Computed values

Calculations on a Se-for-O substitution (Se_O) (site 1 of 3) in CaV2O6 [C2/m] (1 in every 36 substituted) with r2SCAN meta-GGA yield a lattice parameter along the a axis of 10.46 Å, a length of lattice vector b of 3.626 Å, a unit cell dimension c of 7.177 Å, an avg. dopant–NN distance of 2.189 Å and a relative change in volume per atom of 3.623 %. Calculations on CoPtCu12 [R-3] with HSE06 hybrid DFT (remark: not the ground state) yield an electronic DOS in a window of about ±0.4 eV centered on the Fermi energy of 0.253 states/eV per atom, a spin polarization near the Fermi level of -3.35 %, a maximum atom-resolved spin moment of 2.026 μB and a mixing energy relative to PtCu6 and CoCu6 in the R-3 structure of 1.646 meV per atom. With HSE06 hybrid DFT, we obtain for the Au5Ag6Ga (001) surface [Immm] (6.0 Å slab) (remark: doubtful) a work function φ of 4.46 eV. Calculations on the Cs2TlMnCl6 (110) surface [Fm-3m] (14.9 Å slab) with HSE06 hybrid DFT yield an electronic DOS in a window of about ±0.2 eV centered on the Fermi energy of 0.096 states/eV per atom, a spin polarization near the Fermi level of 100 % and a maximum atom-resolved spin moment of 4.370 μB. Calculations on Ni4AgS8 [F-43m] with r2SCAN meta-GGA yield a formation enthalpy of -0.31 eV atom⁻¹. With vdW-DF-cx, we obtain for Ti2W5C3N4 [P3m1] (remark: doubtful: it includes the strain energy of another functional's geometry) a formation enthalpy of -0.65 eV atom⁻¹. Calculations on FePd3 [I4/mmm] with r2SCAN meta-GGA yield a volume of 14.4 Å^3/atom. With vdW-DF3-opt1, we obtain for Rh2Sn3 [P63/mmc] an electronic DOS in a window of about ±0.2 eV centered on the Fermi energy of 0.384 states/eV per atom. With HSE06 hybrid DFT, we obtain for the ordered FeGe0.5Si0.5 (110) surface [P4/mmm] (9.9 Å slab) a theoretical electronic band gap of 0.00 eV. With HISS, we obtain for the Co3Pt2Ni4 (110) surface [C2/m] (9.7 Å slab) (remark: doubtful: the cells may be in different spin or electronic states, so their differences needn't come from the stated change) an electronic DOS in a window of about ±0.2 eV centered on the Fermi energy of 0.222 states/eV per atom, a spin polarization near the Fermi level of -11.63 % and a maximum atom-resolved spin moment of 2.531 μB. Calculations on Ti substituting for Cr in WCr2 [Fd-3m] (1 in 16) with MS-B86bl yield an electronic DOS in a window of about ±0.4 eV centered on the Fermi energy of 1.149 states/eV per atom. With MACE-MPA-0 (machine-learned potential), we obtain for Y3As2PO12 [C222] a formation enthalpy of -2.55 eV atom⁻¹. With rev-vdW-DF2, we obtain for an As-for-Si substitution (As_Si) (5-fold site) in Ca2Pt4GaSi3 [C222] (1 in every 9 substituted) (remark: doubtful: it includes the strain energy of another functional's geometry) an energy of substitution of 0.52 eV. With r2SCAN meta-GGA, we obtain for an Al-for-Zn substitution (Al_Zn) in RuCu3Zn4 [P4/mmm] (1 in every 16 substituted) an electronic DOS in a window of about ±0.4 eV centered on the Fermi energy of 0.359 states/eV per atom. Calculations on the Pb4SnSe2Te3 (010) surface [Cm] (8.9 Å slab) with HSE06 hybrid DFT yield an average nearest-neighbor distance ⟨dNN⟩ of 2.918 Å, a film thickness t from the outermost nuclear positions of 7.206 Å and a smallest interatomic separation of 2.748 Å. Calculations on Co substituting for Pt (site 2 of 2) in D024 TiPt3 [P63/mmc] (1 in 24) with r2SCAN meta-GGA yield an electronic DOS in a window of about ±0.4 eV centered on the Fermi energy of 0.488 states/eV per atom, a spin polarization near the Fermi level of -15.01 %, a net spin magnetic moment per cell of 1.326 μB and a maximum atom-resolved spin moment of 1.858 μB.